Simulation summary

Crystal; Theory; Remark; Adatom binding energy relative to the free atom (negative = bound) [eV]
a single W adatom on Cu(111) with Ag in a quarter of its top layer; r2SCAN+rVV10; "this method missed its lab check on metal adatoms; the added element's arrangement is assumed"; -3.395